Simulation summary

| formula | system | functional | remark | energy change from the stoichiometric interface (relative to F2 at 0 K, uncorrected) [eV per F added] |
|---|---|---|---|---|
| short-circuited metal-ferroelectric-metal capacitor with (001)-oriented Pca21 Hf₀.₅Zr₀.₅O₂ and RuAl(110) electrodes | 8 cation planes thick, ordered alloy, CsCl-type RuAl strained to fit the film, abrupt single-domain model, polarization counted from cubic fluorite, with 1/2 F added for each outermost cation at its top interface, polarized toward the top interface | LDA on r²SCAN+rVV10 geometries | not checked against measurements; includes any change in the interface's reconstruction | -4.33 |